DFT results

NbRh2Zn in I4/mmm, (100) surface, 6.1 Å film | r2SCAN | density of states within about 0.2 eV of the Fermi level: 0.989 states/eV per atom
Ti2PdN in R-3m, rhombohedral, (11-20) surface, 8.8 Å film | PBEsol | density of states within about 0.2 eV of the Fermi level: 0.619 states/eV per atom
Pd4Ag in R-3m, rhombohedral, (10-11) surface, 7.1 Å film | HSE06 | density of states within about 0.2 eV of the Fermi level: 0.773 states/eV per atom
TaMo2C in P6_3/mmc, hexagonal, (11-20) surface, 7.5 Å film | r2SCAN+SOC | density of states within about 0.2 eV of the Fermi level: 0.770 states/eV per atom
Mg2ScPd2 in P-3m1, trigonal, (0001) surface, 11.0 Å film | HSE06 (remark: doubtful) | density of states within about 0.2 eV of the Fermi level: 0.491 states/eV per atom
AgSnCrSe3 in Cmcm, (110) surface, 10.8 Å film | r2SCAN | density of states within about 0.2 eV of the Fermi level: 0.161 states/eV per atom | spin polarisation near the Fermi level: 99.33 % | largest spin moment on one atom: 3.121 μB
HfNbSn in I4/mmm, (001) surface, 22.7 Å film | BEEF-vdW | density of states within about 0.2 eV of the Fermi level: 0.522 states/eV per atom
HfRuSi in Pnma, (100) surface, 6.4 Å film | r2SCAN+D3(BJ)-ATM | density of states within about 0.2 eV of the Fermi level: 0.821 states/eV per atom
ScHfSn in P4/nmm, tetragonal, (100) surface, 10.5 Å film | r2SCAN+SOC | density of states within about 0.2 eV of the Fermi level: 1.009 states/eV per atom
IrRh3 in I4/mmm, tetragonal, (100) surface, 9.5 Å film | PBEsol (remark: doubtful) | density of states within about 0.2 eV of the Fermi level: 1.406 states/eV per atom
LaAuGaAl2 in Imm2, orthorhombic, (100) surface, 6.5 Å film | HSE03 (remark: doubtful) | density of states within about 0.2 eV of the Fermi level: 0.408 states/eV per atom
V3Mo2Rh in P4/mmm, tetragonal, (101) surface, 11.5 Å film | r2SCAN | density of states within about 0.2 eV of the Fermi level: 0.843 states/eV per atom
GdMn2Si2 in I4/mmm, tetragonal, (100) surface, 7.7 Å film | HSE06 | density of states within about 0.2 eV of the Fermi level: 0.327 states/eV per atom | spin polarisation near the Fermi level: 31.08 % | largest spin moment on one atom: 7.312 μB
Heusler Rh2CuSn in Fm-3m, cubic, (110) surface, 4.3 Å film | HSE06 | density of states within about 0.2 eV of the Fermi level: 0.488 states/eV per atom
AgCuAu2Sn2 in Immm, orthorhombic | LDA | density of states within about 0.2 eV of the Fermi level: 0.339 states/eV per atom
Y5PdTe4 in I4/m, tetragonal | HSE06 | density of states within about 0.2 eV of the Fermi level: 0.623 states/eV per atom
ZrAuAl2 in Cmcm, orthorhombic, (010) surface, 15.3 Å film | rMS-RPBEl | density of states within about 0.2 eV of the Fermi level: 0.601 states/eV per atom
ZrPdIn2 in Cmcm, orthorhombic, (001) surface, 3.5 Å film | r2SCAN+SOC | density of states within about 0.2 eV of the Fermi level: 1.487 states/eV per atom
RuB in P6_3/mmc, hexagonal, (10-10) surface, 9.8 Å film | HSE12s | density of states within about 0.2 eV of the Fermi level: 0.223 states/eV per atom
YbGa2Al2 in I4/mmm, tetragonal, (100) surface, 8.3 Å film | HSE06 | density of states within about 0.2 eV of the Fermi level: 0.343 states/eV per atom
AgCu2Al in Pmmn, orthorhombic, (100) surface, 8.6 Å film | PBEsol+D3(BJ) | density of states within about 0.2 eV of the Fermi level: 0.380 states/eV per atom
Mg2RhAu in P4/mmm, tetragonal, (110) surface, 6.9 Å film | PBEsol | density of states within about 0.2 eV of the Fermi level: 0.437 states/eV per atom
Ti2V2Mn in I4/mmm, tetragonal | r2SCAN | density of states within about 0.2 eV of the Fermi level: 1.044 states/eV per atom
YZn2Ga, slab model of the (10-10) surface, about 7 Å thick (on the ordered crystal's own axes), with Gd for the outermost Y | HSE06 | density of states within about 0.2 eV of the Fermi level: 0.370 states/eV per atom | spin polarisation near the Fermi level: 21.23 % | largest spin moment on one atom: 7.154 μB
Ti5In2Sb in I4/mmm, tetragonal | HSE06 | density of states within about 0.2 eV of the Fermi level: 0.574 states/eV per atom
FeCo4 in R-3m | PBEsol | density of states within about 0.2 eV of the Fermi level: 1.136 states/eV per atom | spin polarisation near the Fermi level: -73.33 % | largest spin moment on one atom: 2.644 μB
Sc3Zr in P4/mmm, tetragonal, (110) surface, 4.5 Å film | vdW-DF2 | density of states within about 0.2 eV of the Fermi level: 2.206 states/eV per atom
Au2CuSn3 in P6_322, hexagonal, (11-20) surface, 7.4 Å film | HSE06 (remark: doubtful) | density of states within about 0.2 eV of the Fermi level: 0.482 states/eV per atom
TaWMo3S10 in Cm, monoclinic, freestanding sheet, 1 layer | LDA | density of states within about 0.2 eV of the Fermi level: 0.262 states/eV per atom
Zr3Ti3Ge2Si in P-62m, hexagonal, (10-10) surface, 18.2 Å film | r2SCAN+SOC | density of states within about 0.2 eV of the Fermi level: 0.729 states/eV per atom
CoNiCu2 in R-3m | r2SCAN | density of states within about 0.2 eV of the Fermi level: 0.595 states/eV per atom | mean Fermi velocity: 4.452 10⁵ m/s | spin polarisation near the Fermi level: -40.27 % | largest spin moment on one atom: 1.869 μB
PdCu3Ga3 in P63/m, (0001) surface, 10.4 Å film | PBEsol | density of states within about 0.2 eV of the Fermi level: 0.395 states/eV per atom